Computed values

| formula | symmetry | theory | result |
|---|---|---|---|
| HfRa2S4 | I4/mmm | r2SCAN+rVV10 shifted to the HSE06 gap | refractive index in the long-wavelength limit 2.45; ε∞ 5.99; real refractive index (589 nm) 2.64; Δn (long-wavelength limit) 0.048; Δn at 589 nm 0.070; direct-transition absorption onset at α = 1 × 10⁴ cm⁻¹ 1.92 eV |
| C4S6 | P21/c | r2SCAN+rVV10 shifted to the HSE06 gap | refractive index in the long-wavelength limit 2.37; ε∞ 5.64; real refractive index (589 nm) 2.70; Δn (long-wavelength limit) 0.359; Δn at 589 nm 0.511; direct-transition absorption onset at α = 1 × 10⁴ cm⁻¹ 2.46 eV |
| MoW2Te6 | P3m1 | r2SCAN shifted to the HSE06 gap with spin–orbit coupling | refractive index in the long-wavelength limit 3.74; ε∞ 14.0; real refractive index (589 nm) 4.38; Δn (long-wavelength limit) 0.844; Δn at 589 nm 1.005; direct-transition absorption onset at α = 1 × 10⁴ cm⁻¹ 1.18 eV |
| Cs2Pm2ZrSe6 | C2/m | r2SCAN+rVV10 shifted to the HSE06 gap | refractive index in the long-wavelength limit 2.37; ε∞ 5.63; real refractive index (589 nm) 2.62; Δn (long-wavelength limit) 0.186; Δn at 589 nm 0.312; direct-transition absorption onset at α = 1 × 10⁴ cm⁻¹ 2.87 eV |
| Np3CeCs2O12 | R-3m | r2SCAN shifted to the HSE06 gap | refractive index in the long-wavelength limit 2.01; ε∞ 4.05; real refractive index (589 nm) 2.08; Δn (long-wavelength limit) 0.022; Δn at 589 nm 0.017; Abbe's number 21 |
| Zr3GeO8 | I-42m | r2SCAN shifted to the HSE06 gap | refractive index in the long-wavelength limit 2.09; ε∞ 4.36; real refractive index (589 nm) 2.13; Δn (long-wavelength limit) 0.068; Δn at 589 nm 0.073; Abbe's number 43 |
| Mn2MgO4 | I4_1/a | r2SCAN+U shifted to the HSE06 gap | refractive index in the long-wavelength limit 2.07; ε∞ 4.29; real refractive index (589 nm) 2.17; Δn (long-wavelength limit) 0.219; Δn at 589 nm 0.257; Abbe's number 11 |
| BeHgTe2 | Cm | r2SCAN+rVV10 shifted to the HSE06 gap | refractive index in the long-wavelength limit 3.00; ε∞ 9.02; real refractive index (589 nm) 3.58; Δn (long-wavelength limit) 0.148; Δn at 589 nm 0.294; direct-transition absorption onset at α = 1 × 10⁴ cm⁻¹ 1.77 eV |
| PbRb2Cl4 | Pbam | r2SCAN+rVV10 shifted to the HSE06 gap | refractive index in the long-wavelength limit 1.75; ε∞ 3.05; real refractive index (589 nm) 1.79; Δn (long-wavelength limit) 0.032; Δn at 589 nm 0.037; Abbe's number 28 |
| (NH4)2C8O4F4 | C2/m | r2SCAN+rVV10 shifted to the HSE06 gap | refractive index in the long-wavelength limit 1.71; ε∞ 2.92; real refractive index (589 nm) 1.75; Δn (long-wavelength limit) 0.299; Δn at 589 nm 0.341; Abbe's number 25 |
| FrYB4H16 | I4_1/a | r2SCAN shifted to the HSE06 gap | refractive index in the long-wavelength limit 1.57; ε∞ 2.46; real refractive index (589 nm) 1.59; Δn (long-wavelength limit) 0.008; Δn at 589 nm 0.008; Abbe's number 45 |
| SnPb2CaBr8 | P2/m | r2SCAN+rVV10 shifted to the HSE06 gap | refractive index in the long-wavelength limit 2.14; ε∞ 4.56; real refractive index (589 nm) 2.25; Δn (long-wavelength limit) 0.034; Δn at 589 nm 0.036; Abbe's number 12 |
| USr3O6 | P2_1/c | r2SCAN shifted to the HSE06 gap | refractive index in the long-wavelength limit 1.90; ε∞ 3.60; real refractive index (589 nm) 1.93; Δn (long-wavelength limit) 0.024; Δn at 589 nm 0.025; Abbe's number 35 |
| BiCaNa2H | P4/mmm | r2SCAN shifted to the HSE06 gap | refractive index in the long-wavelength limit 2.81; ε∞ 7.92; real refractive index (589 nm) 3.65; Δn (long-wavelength limit) 0.293; Δn at 589 nm 0.846; direct-transition absorption onset at α = 1 × 10⁴ cm⁻¹ 1.99 eV |
| tetragonal AuCsBr3 perovskite | - | r2SCAN+rVV10 shifted to the HSE06 gap | refractive index in the long-wavelength limit 3.34; ε∞ 11.2; Δn (long-wavelength limit) 1.678; Δn at 589 nm 1.213; direct-transition absorption onset at α = 1 × 10⁴ cm⁻¹ 0.78 eV; calculated absorption edge offset above Eg 0.05 eV |
| NpPb2Tl2O6 | C2/m | r2SCAN shifted to the HSE06 gap | refractive index in the long-wavelength limit 2.29; ε∞ 5.24; real refractive index (589 nm) 2.41; Δn (long-wavelength limit) 0.126; Δn at 589 nm 0.148; Abbe's number 14 |
| CeLa2Li3S6 | C2/m | r2SCAN shifted to the HSE06 gap | refractive index in the long-wavelength limit 2.15; ε∞ 4.63; real refractive index (589 nm) 2.22; Δn (long-wavelength limit) 0.091; Δn at 589 nm 0.104; direct-transition absorption onset at α = 1 × 10⁴ cm⁻¹ 2.93 eV |
| Ir6Ba7O19 | C2/m | r2SCAN shifted to the HSE06 gap | refractive index in the long-wavelength limit 3.31; ε∞ 10.9; real refractive index (589 nm) 2.02; Δn (long-wavelength limit) 1.539; Δn at 589 nm 1.327; direct-transition absorption onset at α = 1 × 10⁴ cm⁻¹ 1.11 eV |
| BiAlBr6 | P-1 | r2SCAN shifted to the HSE06 gap with spin–orbit coupling | refractive index in the long-wavelength limit 2.08; ε∞ 4.33; real refractive index (589 nm) 2.21; Δn (long-wavelength limit) 0.047; Δn at 589 nm 0.067; Abbe's number 9.2 |
| AuK2H3 | C2/c | r2SCAN shifted to the HSE06 gap | refractive index in the long-wavelength limit 1.95; ε∞ 3.82; real refractive index (589 nm) 2.12; Δn (long-wavelength limit) 0.188; Δn at 589 nm 0.324; direct-transition absorption onset at α = 1 × 10⁴ cm⁻¹ 1.85 eV |
| CeNaSiS4 | P2_1/m | r2SCAN shifted to the HSE06 gap | refractive index in the long-wavelength limit 2.03; ε∞ 4.11; real refractive index (589 nm) 2.07; Δn (long-wavelength limit) 0.059; Δn at 589 nm 0.066; Abbe's number 33 |
| C14N4Cl4F6 | P-1 | r2SCAN+rVV10 shifted to the HSE06 gap | refractive index in the long-wavelength limit 1.93; ε∞ 3.73; real refractive index (589 nm) 2.08; Δn (long-wavelength limit) 0.664; Δn at 589 nm 0.899; Abbe's number 6.1 |
| RbLiCN2 | P2/c | r2SCAN shifted to the HSE06 gap | refractive index in the long-wavelength limit 1.77; ε∞ 3.12; real refractive index (589 nm) 1.80; Δn (long-wavelength limit) 0.283; Δn at 589 nm 0.308; Abbe's number 32 |
| ZnMg2LaP3 | P6_3/mmc | r2SCAN shifted to the HSE06 gap | refractive index in the long-wavelength limit 2.97; ε∞ 8.80; real refractive index (589 nm) 3.93; Δn (long-wavelength limit) 0.180; Δn at 589 nm 0.354; direct-transition absorption onset at α = 1 × 10⁴ cm⁻¹ 2.03 eV |